Computed values

When rhombohedral BaPt3(10-10) surface (R-3m) (7.9 Å thin film) is calculated with DFT-LDA (remark: doubtful), the DOS within ~0.2 eV of EF is 0.832 states/eV per atom. We ran DSH on a neutral Te monovacancy (site 5 of 7) in triclinic HgTe7Zn6 (P1) (28-atom supercell) and found that its calculated largest energy gap near the Fermi level is 2.054 eV and its calculated gap between the highest occupied and lowest unoccupied levels is 2.054 eV. We ran MACE-MPA-0 (machine-learned potential) on tetragonal AlAuTa2(110) surface (P4/mmm) (6.0 Å thin film) and found that its E_surf is 2.01 J m-2. We ran HSE06+D3 on Ba4TeSe3S4 (Cm) and found that its calculated bandgap is 1.75 eV.